Simulation summary

Compound	Symmetry	Method	Directionally averaged hole effective mass (harmonic mean) [m_e]
Rb2LiAgThO4	Cm	DFT (LDA)	2.529
ordered ZnS0.2Te0.8	I-4m2	DFT-r2SCAN	0.257
KLiSn2Br6	R3	DFT (LDA)	0.709
AgRhS2	R-3m	DFT-r2SCAN	0.924